With HSE06 on r2SCAN geometries, we obtain for a Zn atom (bonded to 4 O; 3.33 Å from the defect) at interstitial H (charge -1; as a hydroxyl; nearest metals Ga at 2.4 Å, Zn at 2.6 Å, In at 2.8 Å, Zn at 3.3 Å and Zn at 3.4 Å) in amorphous InGaZnO<sub>4</sub> with a low mass density of 4.75 g cm⁻³ (remark: such values missed their lab check; a learned potential made the glass; metals trap two of the electrons, and in HSE06 such forms are almost never as stable as charge +1; includes a lasting rearrangement of the glass) a quadrupole coupling C_Q of ⁶⁷Zn of 17.7 MHz.